PBE0-D3(BJ) gives the gas-phase reaction AsMe2(NiPr2) → AsMe2 + NiPr2 an As-N internuclear distance to the outgoing ligand in the undissociated reactant of 1.842 Å, a total WMBO to the leaving ligand of 0.91, a relaxed bond stiffness (inverse compliance) of the bond being cleaved of 296 N/m, a Σq_Bader over the atoms of the leaving ligand, reactant state of -0.50 e and a bond snapping energy (electronic, unrelaxed fragments) of 251 kJ/mol.
PBE0-D3(BJ)/SMD//B3LYP-D4 gives the aqueous reaction CH3C(O)OOH + SiH(OH)(GeH3)2 → CH3COOH + SiH(OH)(GeH3)(OGeH3) (undissociated molecules at 1 mol/L in pure water, no explicit solvent) (remark: checked against only a few measurements) a Gibbs free energy of reaction at 25 °C of -434.3 kJ/mol.
HSE06 on r²SCAN geometries gives an O atom (bonded to 2 In and 1 Ga; 3.17 Å from the defect) at an O vacancy holding one H (charge +1; as H on metal; the missing O was bonded to 1 In, 2 Ga and 1 Zn; nearest metals Ga at 1.9 Å, Ga at 2.2 Å, In at 2.3 Å, Zn at 2.5 Å and Ga at 3.0 Å) in a-InGaZnO4 (low density, 4.75 g/cc) (remark: such values missed their lab check; a learned potential made the glass) an oxygen-17 quadrupolar coupling C_Q of 6.60 MHz.
harmonic transition-state theory on optB88-vdW//rev-vdW-DF2 gives the loss of one H atom from adsorbed NH3 to the Mo(321) surface, leaving NH2* and H* (remark: the same calculation in rev-vdW-DF2 missed its lab check on barriers) a log10(kf/s⁻¹) at 200 °C of 6.4, a log10(kf/s⁻¹) at 300 °C of 7.4, a log10(kf/s⁻¹) at 400 °C of 8.1, a log10 of the reverse reaction rate per site in s⁻¹ at unit coverages and 300 °C of -4.3 and a reactive sticking coefficient at 300 °C (log10) of 0.0.
rev-vdW-DF2 predicts that adsorbed SiH3SiH on Si-terminated tetragonal MoSi2(112) has a minimum Si-Si bond length between adsorbate and surface of 2.28 Å, a shortest Si–Mo bond length between adsorbate and surface of 2.63 Å, a longest Si-H bond length in the adsorbate of 1.50 Å and a Si–Si bond distance in the adsorbate of 2.34 Å.
binary-encounter-Bethe (BEB) theory on Hartree-Fock orbitals with an ωB97M-V threshold gives gaseous YCl2Br (name: bromodichloroyttrium) (remark: not checked against measurements; Hartree-Fock's electronic state may differ from DFT's) a 12 eV total electron ionisation (EI) cross-section of 0.207 Å², a 15 eV total electron ionisation (EI) cross-section of 2.30 Å², a 20 eV total electron ionisation (EI) cross-section of 6.05 Å², a 30 eV total electron ionisation (EI) cross-section of 10.3 Å², a 50 eV total electron ionisation (EI) cross-section of 13.5 Å² and a 70 eV total electron ionisation (EI) cross-section of 13.9 Å².
r²SCAN+rVV10 gives the reaction Si-H* + Hf(MeCp)2Me(OMe) → Si-Me* + HfH(MeCp)2(OMe) (Hf(MeCp)2Me(OMe) = methoxo(methyl)bis(methylcyclopentadienyl)hafnium) on silicon (100) surface, 2×1 dimer reconstruction, with one hydrogen atom on each dimer atom (1.18 nm² supercell) a Si–C separation at the saddle point for the bond that forms of 2.37 Å, a Hf–H separation at the saddle point for the bond that forms of 2.10 Å, a Si–H separation at the saddle point for the bond that breaks of 1.56 Å and a minimum possible magnitude of the transition state's imaginary frequency of 144 cm⁻¹.
rev-vdW-DF2 predicts that the loss of Cl from the adsorbed amidinate complex Al(Me-amd)Cl to form Al(Me-amd)* + Cl* on Al3Sc(111) with a mixed Al–Sc top layer (Me-amd: N,N'-dimethylacetamidinate) (remark: this method missed its lab check) has an activation energy from the adsorbed reactant of 0.32 eV.
dielectric-dependent range-separated hybrid r²SCAN predicts that Au_S in free-standing monolayer 2H-MoS2 (remark: such values missed their lab check) has a transition level ε(0/+) measured from the VBM of 1.22 eV, a transition level ε(0/+) measured down from the CBM of 1.53 eV, an ε(+1/0) − E_vac of -5.44 eV, a transition level ε(-/0) measured from the VBM of 2.17 eV, a transition level ε(-/0) measured down from the CBM of 0.59 eV and an ε(0/-1) − E_vac of -4.49 eV.
scalar-relativistic CCSD(T) gives a neutral La atom interacting with a neutral Hg atom in vacuum (lowest-lying state found, measured from the free-atom dissociation limit) (remark: not checked against measurements) an interaction energy ΔE_int at 0.45 Å of 6596.1 eV, an interaction energy ΔE_int at 0.5 Å of 4784.4 eV, an interaction energy ΔE_int at 0.6 Å of 2652.9 eV, an interaction energy ΔE_int at 0.7 Å of 1534.4 eV, an interaction energy ΔE_int at 0.8 Å of 932.3 eV and an interaction energy ΔE_int at 0.9 Å of 580.0 eV.
B3LYP-D4/C-PCM predicts that the third transition state in the aqueous cleavage of the Si-N bond of Si(NH2)2F-NHSiH3 (a cluster model of silicon nitride) by water (helped by acetic acid) (3 further explicit waters, etchant at 1 mol/L, associative path; at this point: H transfer) has an interatomic distance r(Si-N) for the bond to the departing group of 1.803 Å and a magnitude of the imaginary frequency ν‡ of 982 cm⁻¹.
HSE predicts that a near-interface hydrogen interstitial in SiO2/4H-SiC(1-100) (0.1 Å into the 4H-SiC from interface 1, bonded to 1 O at charge +1, bonded to 1 O at charge -1, Fermi level at the VBM of 4H-SiC, against H2 molecules) (remark: one site in one model; the H stays a proton, with its electrons on the stack's own atoms; its depth differs with its charge; not checked against measurements) has a defect formation energy in charge state -1 of 3.35 eV.
r²SCAN-D4//ωB97X-D3(BJ) predicts that gaseous CuCl(thf) (name: chloro(tetrahydrofuran)copper) (remark: not checked against measurements) has an adiabatic electron affinity EA_ad (anion fragments into a weakly bound complex) of 0.30 eV and a VDE of the anion (dissociated into weakly bound fragments) of 1.99 eV.
r²SCAN+rVV10 gives H2S adsorbed on the clean C54 TiSi2(001) surface (associative (non-dissociative) adsorption at 0.64 nm⁻²) (remark: not checked against measurements; the thin slab distorts; the surface is metastable, as it has a lower form; at best metastable, as a reacted form is lower in r2SCAN+rVV10) an adsorption energy (negative if bound) of -0.92 eV.
optB88-vdW//r²SCAN+rVV10 predicts that the reaction PH3 → PH2* + H* on amorphous Al2O3 with 7.2 OH per nm² (1.11 nm² cell) (remark: r2SCAN+rVV10 missed its lab check on barriers; includes a surface proton's move; one patch of a glass that a learned potential made; the slab has a lower form) has a barrier height measured from the adsorbed state of 2.28 eV.
r²SCAN gives an O atom (neighbours Ga at 1.91 Å (which has 3 O), Zn at 1.96 Å (4 O), Zn at 2.02 Å (4 O), Zn at 2.05 Å (4 O); 2.48 Å from the defect) at an O vacancy (charge 0; the missing O was bonded to 1 In, 1 Ga and 2 Zn; nearest metals Ga at 1.5 Å, In at 2.0 Å, Zn at 2.1 Å, Zn at 2.8 Å and Zn at 2.9 Å) in a-InGaZnO (In:Ga:Zn = 5:1:6) (remark: such values missed their lab check; a learned potential made the glass) an oxygen-17 quadrupolar coupling C_Q of -1.00 MHz and an EFG tensor asymmetry of 0.69.
HSE predicts that interstitial H in rutile TiO2 (P42/mnm) (charge 0, spin 1/2, about C1 symmetry, nucleus: O with 3 Ti at 1.88 to 2.02 Å, 2.02 Å from the atom with the most spin) has a ¹⁷O Fermi contact term of 7.31 MHz, an A_dip(¹⁷O) (A∥ = A_iso + 2A_dip) of -3.40 MHz, a Voronoi spin population of the atom of 0.015 electrons, a l = 0 projected spin population in the atom's PAW sphere of -0.001 electrons and a PAW-sphere p spin population of the atom of -0.011 electrons.
r²SCAN on HSE06 geometries predicts that a missing germanium atom (v_Ge) in zinc-blende Si0.5Ge0.5 (F-43m) (an ordered alloy, charge -1, spin 1/2, about Cs symmetry, nucleus: Si with 4 Ge at 2.40 to 2.43 Å, 7.52 Å from the atom with the most spin) (remark: a lower, rearranged state exists; the state is in doubt; the ground state is unsure; the isotropic part lacks core polarization) has an isotropic hyperfine constant a(²⁹Si) of -27.0 MHz and an anisotropic HF interaction constant b for ²⁹Si (defined by A∥ = a + 2b) of -4.42 MHz.
ωB97X-D3(BJ) predicts that gaseous PCl2(SMe) (name: dichloro(methanethiolato)phosphine) has a P–Cl interatomic distance (central atom to ligand) of 2.058 Å, a P-S internuclear distance of 2.068 Å, a chlorine–phosphorus–chlorine angle of 99 °, a smallest angle between P–Cl and P–S bonds at the same P atom of 102 ° and a max. bond angle Cl-P-S of 103 °.
r²SCAN-D4//ωB97X-D3(BJ) predicts that the gas-phase oxidative addition Rh(MeCp) + H2O → RhH(MeCp)(OH) (remark: the same calculation in ωB97M-V missed its lab check on activation energies) has a Δ‡H at 298 K (triplet PES, referenced to separated reactants) of -10.3 kJ/mol.
r²SCAN predicts that migration of the zirconium interstitial in monoclinic HfO2 (path: the lowest for long-range travel along one line, charge +4) (remark: a rival form or path lies close; not checked against measurements) has a minimum eigenvalue of ΔPij = Pij(saddle) − ⟨Pij(ground state)⟩, averaged over orientations, P being the elastic dipole tensor (positive for expansion) of -5.0 eV, a second-largest eigenvalue of the migration dipole tensor P_sad − ⟨Pgs⟩, ground state averaged over its orientations, positive sign for dilation of 9.4 eV and a largest principal value of the saddle-point elastic dipole tensor relative to the orientationally averaged ground-state dipole tensor (positive for lattice expansion) of 16.9 eV.
RPBE on r²SCAN geometries gives palladium diffusing by the vacancy mechanism in NiAl (Pm-3m) (Ni-substitutional, in a pair with V_Ni, rich limits at Δμi = 0 or zero vacancy formation energy, whichever is reached first, without other compounds) (remark: the same calculation in r2SCAN missed its lab check; an upper bound; diffusion in real samples may be far faster) an activation energy for diffusion including vacancy formation in the nickel-rich limit of 3.38 eV and an activation energy for diffusion including vacancy formation in the aluminum-rich limit of 2.34 eV.
B3LYP-D4/C-PCM predicts that TS2 for Si–N bond cleavage in Si(NH2)2F–NHSiH3 (silicon nitride cluster model) by OH⁻ in water (3 further explicit waters, etchant at 1 mol/L, associative path; at this point: H transfer) has an interatomic distance r(Si-N) for the bond to the departing group of 1.940 Å and a magnitude of the imaginary frequency ν‡ of 768 cm⁻¹.
transition-state theory on optB88-vdW//r²SCAN+rVV10 predicts that the reaction Et2S → C2H5S* + C2H5* (Et2S = diethyl sulfide) on W(110) (clean surface) (surface cell area 1.13 nm², p = 10 Pa) (remark: r2SCAN+rVV10 missed its lab check on sticking probabilities; with estimated vibrations) has a common logarithm of the net per-site reaction rate in s⁻¹ at 150 °C, competition from other reactions ignored of 3.3, a common logarithm of the net per-site reaction rate in s⁻¹ at 250 °C, competition from other reactions ignored of 4.3, a common logarithm of the net per-site reaction rate in s⁻¹ at 350 °C, competition from other reactions ignored of 4.3 and a common logarithm of the net per-site reaction rate in s⁻¹ at 450 °C, competition from other reactions ignored of 4.3.
ωB97M-V//ωB97X-D3(BJ) gives the gas-phase dissociative electron attachment e⁻ + SiF(NMe2)3 → SiF(NMe2)2 + NMe2⁻ (remark: not checked against measurements) a minimum energy thermochemically required for the reaction at 0 K of 3.96 eV.
r²SCAN+rVV10 predicts that antipolar orthorhombic HfO2 (space group Pbca) in which tantalum substitutes for 3.12% of the cations and nitrogen for 1.56% of the anions (fully relaxed, single Hf31TaO63N SQS) (remark: not checked against measurements) has a relative energy with respect to the ferroelectric Pca2_1 phase of -18.5 meV per formula unit.
ωB97M-V/SMD//B3LYP-D4 gives the second transition state in the aqueous cleavage of the Si-H bond of SiH(SiH3)2-H (a cluster model of silicon) by OH⁻ (3 further explicit waters, etchant at 1 mol/L, associative path; at this point: Si-H breaks) a Wiberg bond index (WBI) for the Si-H bond to the departing group of 0.10, an intrinsic atomic orbital partial charge on the central silicon atom of 0.66 e and a q_IAO(leaving H) of -0.48 e.
harmonic transition-state theory on RPBE//rev-vdW-DF2 gives the decomposition of adsorbed Al(CH3CH(CH2)CH3)3I to adsorbed Al(CH3CH(CH2)CH3)3 and adsorbed I on γ-TiAl(110) with Al termination a log10(kf/s⁻¹) at 200 °C of 8.8, a log10(kf/s⁻¹) at 300 °C of 9.5, a log10(kf/s⁻¹) at 400 °C of 10.0 and a log10 of the reverse reaction rate per site in s⁻¹ at unit coverages and 300 °C of 13.1.
r²SCAN predicts that the asymmetric 48.9° grain boundary (1 -4 0)/(-10 -2 7) (Σ51) in CsCl-type OsAl (remark: a lower structure may exist) has an excess volume divided by interface area, δV of 0.44 Å, a minimum Al–Al separation of 2.53 Å, a minimum Al-Os distance of 2.38 Å and a minimum Os–Os separation of 2.59 Å.
ωB97M(2)//PBE0-D3(BJ) gives the gas-phase reaction Zr(NMe2)3(OMe) → Zr(NMe2)3 + OMe (remark: not checked against measurements) a DH_298 (bond dissociation enthalpy) of 482.6 kJ/mol.
PBE0-D3(BJ) on r²SCAN+rVV10 geometries predicts that the reaction Hf-N + HF → Hf-F + H-N of one molecule with one Hf-N bond in Hf2Si2O5N2 (amorphous) (one site picked for a low-lying TS, d(Hf–N) = 2.21 Å, attacked Hf bound to 3 O + 4 N, leaving N to 2 Si + 2 Hf, ∠Hf–N–X = 94°, 94°, 142°) (remark: a learned potential made the glass) has a calculated Γ-point band gap of the cell before the molecule is introduced of 4.85 eV.
r²SCAN predicts that the Σ57 (227)[1-10] symmetric tilt grain boundary in CsCl-type RuAl (remark: not checked against measurements) has an interfacial work of separation of 3.64 J/m^2.